Simulation summary

[BEEF-vdW] Mn6Sn2CN (space group C2/m) (remark: doubtful: it includes the strain energy of another functional's geometry): formation energy referenced to the Cmcm phases of Mn3SnN and Mn3SnC = 0.850 meV per atom